Calculated properties

fluorinated (001)-oriented m-HfO2 slab with 7.6 bridge-bonded F atoms per nm², surface Hf atom (bonded to 4 O and 2 F, and to F of the adsorbate; 0.8 Å below the adsorbate-free surface's top heavy atom) beside reacted NF3 (split into NO (with O from the slab, with no bond to the surface) and 3 × F (on Hf)), at a coverage of 0.95/nm² by r2SCAN ΔSCF on r2SCAN+rVV10 geometries (remark: its lab check passed, but had no case like this; one of several forms of this termination; the surface is metastable, as it has a lower form; other products may be lower; less sure for a transition metal in a compound) → binding energy offset of the hafnium 4f7/2 photoemission peak from the substrate's own peak 0.04 eV, initial-state contribution to the substrate-referenced hafnium 4f7/2 binding-energy shift -0.44 eV, ΔBE_final(Hf 4f7/2) vs. substrate peak 0.48 eV